Simulation summary

Formula & Space group & System & Functional & Maximum local magnetic moment (r2SCAN+U+V) [μ_B] \\
\hline
Cl$_{24}$Ni$_{3}$Ti$_{5}$ & C2/m & element: Ti & r2SCAN+U+V (U and V by linear response) & 1.72 \\
AgMn2AlTe4 & C2 & element: Mn & r2SCAN+U+V (U and V by linear response) & 4.53 \\